First-principles data

compound & symmetry & system & method & net moment [μB per atom] \\
\hline
VWN2Se2 & P4/mmm & +3% biaxial strain in the (001) plane, other dimensions held & r2SCAN+rVV10 & 0.30 \\